First-principles data

## amorphous SiO2 with 4.1 OH per nm², reaction O-[C4H12NSi]* + WCl5 → O-WCl4* + [C4H12NSi]Cl at a full inhibitor layer of bis(dimethylamino)dimethylsilane (bound by SiMe2(NMe2)2 + H* → SiC4H12N* + C2H7N; 2.1 per nm²), 1.45 nm² cell, gas at 10 Pa
transition-state theory on r²SCAN+rVV10 results
remark: not checked against measurements; one patch of a glass that a learned potential made; the slab has a lower form; with estimated vibrations
log10 of the pre-exponential factor for the reaction from the adsorbed state in s⁻¹ at 400 °C: 13.2
log10[k(400 °C)/s⁻¹] for the adsorbed precursor state reacting: -9.5

## amorphous Si$_{3}$N$_{4}$ film surface with NH$_{2}$ and NH site densities of 4.3 and 4.3 nm⁻², respectively, reaction [C2H3O2]* + MoOF4 → F* + [C2H3O2]MoOF3 at a full inhibitor layer of acetic acid (bound by AcOH + NH2* → C2H3O2* + NH3; 4.3 per nm²), less one molecule per cell,, 10 Pa gas pressure, 1.16 nm² cell
transition-state theory on r²SCAN+rVV10 results
remark: not checked against measurements; from a constrained structure, not a true saddle; its edge-sharing tetrahedra may be unusually reactive; one patch of a glass that a learned potential made; the slab has a lower form; with estimated vibrations
log10 of the pre-exponential factor for the reaction from the adsorbed state in s⁻¹ at 400 °C: 13.2
log10[k(400 °C)/s⁻¹] for the adsorbed precursor state reacting: -0.5

## non-crystalline Al$_{2}$O$_{3}$ with 7.2 surface OH groups per square nanometer, reaction [C4H10N]* + MoO2Cl2 → Cl* + [C4H10N]MoO2Cl at a full inhibitor layer of butylamine (bound by BuNH2 + OH* → C4H10N* + H2O; 3.6 per nm²), 10 Pa gas pressure, 1.11 nm² cell
transition-state theory on r²SCAN+rVV10 results
remark: not checked against measurements; from a constrained structure, not a true saddle; one patch of a glass that a learned potential made; the slab has a lower form; with estimated vibrations
log10 of the pre-exponential factor for the reaction from the adsorbed state in s⁻¹ at 400 °C: 13.2
log10[k(400 °C)/s⁻¹] for the adsorbed precursor state reacting: 1.6

## clean ruthenium (0001) surface, reaction MoO2Cl2 → MoOCl2* + O* at a full inhibitor layer of acetic acid (bound by AcOH → C2H3O2* + ½ H2; 7.6 per nm²), less one molecule per cell,, 10 Pa gas pressure, 1.57 nm² cell
transition-state theory on r²SCAN+rVV10 results
remark: not checked against measurements; an unconfirmed saddle; the adsorbed precursor is ionized, so this holds only at about one per cell; with estimated vibrations
log10 of the pre-exponential factor for the reaction from the adsorbed state in s⁻¹ at 400 °C: 12.3
log10[k(400 °C)/s⁻¹] for the adsorbed precursor state reacting: 9.8

## clean tungsten (110) surface, reaction [C5H14NSi]* + AlCl3 → Cl* + [C5H14NSi]AlCl2* at a full inhibitor layer of (dimethylamino)trimethylsilane (bound by SiMe3(NMe2) → SiC5H14N* + ½ H2; 2.0 per nm²), 10 Pa gas pressure, 1.48 nm² cell
transition-state theory on r²SCAN+rVV10 results
remark: not checked against measurements; a higher saddle may lie on the way; from a constrained structure, not a true saddle; with estimated vibrations
log10 of the pre-exponential factor for the reaction from the adsorbed state in s⁻¹ at 250 °C: 13.1
log10[k(250 °C)/s⁻¹] for the adsorbed precursor state reacting: -3.2

## bare TiN(100) slab, reaction [C4H10O3P]* + Ru(chd)(CO)3 → [C4H10O3P]Ru(chd)(CO)2* + CO (Ru(chd)(CO)3 = tricarbonyl(1,3-cyclohexadiene)ruthenium) at a full inhibitor layer of butylphosphonic acid (bound by BuPO3H2 → PC4H10O3* + ½ H2; 5.6 per nm²), less one molecule per cell,, 10 Pa gas pressure, 1.78 nm² cell
transition-state theory on r²SCAN+rVV10 results
remark: not checked against measurements; from a constrained structure, not a true saddle; with estimated vibrations
log10 of the pre-exponential factor for the reaction from the adsorbed state in s⁻¹ at 250 °C: 11.3
log10[k(250 °C)/s⁻¹] for the adsorbed precursor state reacting: -30.2

## non-crystalline HfO$_{2}$ with 6.7 surface OH groups per square nanometer, reaction [C5H7O2]* + Hf(MeCp)2Me(OMe) → Me* + [C5H7O2]Hf(MeCp)2(OMe)* (Hf(MeCp)2Me(OMe) = methoxo(methyl)bis(methylcyclopentadienyl)hafnium) at a full inhibitor layer of acetylacetone (enol) (bound by Hacac + OH* → C5H7O2* + H2O; 3.3 per nm²), less one molecule per cell,, 10 Pa gas pressure, 1.19 nm² cell
transition-state theory on r²SCAN+rVV10 results
remark: not checked against measurements; one patch of a glass that a learned potential made; with estimated vibrations
log10 of the pre-exponential factor for the reaction from the adsorbed state in s⁻¹ at 250 °C: 10.8
log10[k(250 °C)/s⁻¹] for the adsorbed precursor state reacting: -12.4

## non-crystalline Ta$_{2}$O$_{5}$ with 4.7 surface OH groups per square nanometer, reaction [C6H6N]* + Ru(tmm)(CO)3 → [C6H6N]Ru(tmm)(CO)2* + CO (Ru(tmm)(CO)3 = tricarbonyl(trimethylenemethane)ruthenium) at a full inhibitor layer of aniline (bound by aniline + OH* → C6H6N* + H2O; 3.9 per nm²), less one molecule per cell,, 10 Pa gas pressure, 1.27 nm² cell
transition-state theory on r²SCAN+rVV10 results
remark: not checked against measurements; from a constrained structure, not a true saddle; one patch of a glass that a learned potential made; the slab has a lower form; with estimated vibrations
log10 of the pre-exponential factor for the reaction from the adsorbed state in s⁻¹ at 250 °C: 12.3
log10[k(250 °C)/s⁻¹] for the adsorbed precursor state reacting: -10.0